First-principles data

r²SCAN gives a neutral interstitial O atom (O_i) in Zr2Ta3WC6 (space group P-3m1) (36-atom cell, from the pure elements) a formation energy E_f of 1.09 eV.
r²SCAN predicts that a neutral Ti-on-Co antisite (4-fold site) in Ti4Co7Ge6 (space group Im-3m) (34-atom cell, from the pure elements) (remark: doubtful: it includes the strain energy of another functional's geometry) has a formation energy E_f of 1.30 eV.
MACE-MPA-0 (machine-learned potential) gives a neutral Ni vacancy (V_Ni) in Ir2Ni (space group Pnma) (24-atom cell, Ir-rich) a formation energy E_f of 1.83 eV.
r²SCAN+rVV10 predicts that a neutral vanadium interstitial in Mo3VS6Se2 (space group Cm) (24-atom cell, from the pure elements) (remark: doubtful: it includes the strain energy of another functional's geometry) has a formation energy E_f of -1.32 eV.